Simulation summary

An O atom (bonded to 3 In and 1 Zn; 3.43 Å from the defect) at an O vacancy (charge 0; the missing O was bonded to 1 In and 3 Zn; nearest metals In at 1.5 Å, Zn at 2.0 Å, Zn at 2.1 Å, Zn at 2.2 Å and Ga at 3.9 Å) in InGaZnO4 with an amorphous structure was studied in LAK on r2SCAN geometries (remark: such values missed their lab check; a learned potential made the glass; the sign means little, as η is near 1), where its C_Q(¹⁷O) equals 2.21 MHz.
Within HSE06, the Ga interstitial in α-quartz silicon dioxide (P3221, #154) (in the lowest-energy configuration along its migration path) (remark: not checked against measurements) is found to have a relaxation volume in charge state +1 with the Fermi level at the valence band maximum of 30.0 Å3 and a defect relaxation volume in charge state +1 at E_F = E_CBM of 46.8 Å3.
Ru(EtCp)(dmpd) adsorbed on Ru(0001) precovered with 0.6 (EtCp) per nm² (1.59 nm² cell, dmpd: 2,4-dimethylpentadienyl) was studied in rev-vdW-DF2 (remark: this method missed its lab check on clean surfaces), where its adsorption energy E_ads (negative = bound) equals -1.27 eV and its shift in adsorption energy vs. the clean surface (positive if weaker) equals 0.23 eV.
The reaction C3H9Si* + H2O → C3H10OSi + H* at a full inhibitor layer of (dimethylamino)trimethylsilane (bound by SiMe3(NMe2) + H* → SiC3H9* + C2H7N; 2.5 per nm²) on amorphous HfO2 surface with an OH density of 6.7 nm⁻² (surface cell area 1.19 nm², p = 10 Pa) was studied in transition-state theory on rev-vdW-DF2//r2SCAN+rVV10 (remark: r2SCAN+rVV10 missed its lab check on layers' densities and losses; a higher saddle may lie on the way; one patch of a glass that a learned potential made; with estimated vibrations), where its base-10 logarithm of the unimolecular rate constant from the adsorbed state in s⁻¹ at 250 °C equals -3.0.